DFT results

crystal, space group, system, method, remark, largest single-site spin moment (m_max) [Bohr magnetons]
Ti4MnSe8, R-3m, "Sn substituting for Ti (site 2 of 2), 1 in 16", DFT-PBEsol, -, 4.035
HMnOCl, Cmc21, -, DFT-PBEsol, -, 4.222
CmO2, Fm-3m, "(311) surface, 9.7 Å film", hybrid DFT (HSE06), -, 5.896
Ta2WVS8, Pmm2, -, HISS, -, 1.722
LaNbMnGe2, I-4m2, "(100) slab, 4.0 Å thin film", HSE12, -, 3.789
LiVTiSe4, Cm, "(010) slab, 3.5 Å thin film", DFT (r2SCAN), -, 1.456
karrooite (magnesium dititanate), Cmcm, "W replacing Mg, 1 of 6 replaced", DFT (r2SCAN), "doubtful: differences from other cells or methods may come from unequal k-meshes, smearings or other settings", 0.914
V2TiO5, Cmcm, "(001) surface, 9.7 Å film", hybrid DFT (HSE06), doubtful: the result may have an error that comes from the set-up or the analysis, 1.629